Simulation summary

## tetragonal Pt2Be [P4/mmm]
DFT (r2SCAN) results
average volume per atom: 12.7 Å^3/atom

## cubic Cu12Si(301) surface [Im-3]
DFT (r2SCAN) results
surface energy σ: 1.69 J m-2

## tetragonal Ta4FeSi [P4/mcc]
DFT (r2SCAN) results
bulk modulus B_0: 219 GPa

## BaAc5Te8 [I-4]
r2SCAN+rVV10 results
average volume per atom: 35.9 Å^3/atom

## orthorhombic Mn2O(AsO4) [Pnnm], double counting: following, kelvin: 600
r2SCAN+DMFT at 600 K, paramagnetic results
gap in the paramagnetic DMFT spectral function: 2.7 eV
largest long-lived local moment along one axis in paramagnetic DMFT: 4.80 Bohr magnetons
maximum root-mean-square z component of the instantaneous local moment in DMFT: 4.82 Bohr magnetons

## Fe9Te8 [P4mm]
DFT (r2SCAN) results
theoretical density: 6.18 g/cm³
energy above the lowest-energy combination of other phases: 14 meV atom⁻¹
E_coh: 3.65 eV per atom
density of states at the Fermi level: 0.37 per eV per atom

## orthorhombic BiPtTe(100) surface [Pca21], slab: large
BEEF-vdW, on RPBE's structures results
energy of adsorption E_ad of hydrogen at the BEEF-vdW level: -0.22 eV
ΔE_CO* (BEEF-vdW): -0.66 eV
difference in adsorption energies (H minus CO) at the BEEF-vdW level: 0.44 eV

## monoclinic AgPdF4(20-1) surface [C2/m]
DFT (r2SCAN) results
surface energy σ: 0.45 J m-2

## tetragonal Zr2TaCN2 [I4/mmm]
DFT (r2SCAN) results
magnetization M: 0.00 Bohr magnetons per atom

## triclinic BeAl15Hf7O36(AsO4) [P1]
r2SCAN0 results
theoretical density: 5.68 g/cm³
energy above the lowest-energy combination of other phases: 121 meV atom⁻¹

## monoclinic SrCaMg4N4 [C2/m]
hybrid DFT (HSE06) results
calculated smallest valence-to-conduction band separation at the same k-point: 3.06 eV
bandgap calculated with spin–orbit coupling (SOC): 3.05 eV
theoretical density: 3.41 g/cm³
energy above the lowest-energy combination of other phases: 10 meV atom⁻¹

## tetragonal MnScN [P4/mmm]
DFT (r2SCAN) results
remark: the magnetic order is undecided
largest atomic magnetic moment: 3.79 Bohr magnetons
magnetisation μ_0M: 0.21 T
abs((N_↑ − N_↓)/(N_↑ + N_↓)) at E_F: 37 %
ferromagnetic stabilization energy relative to the lowest competing magnetic order: -196 meV per magnetic atom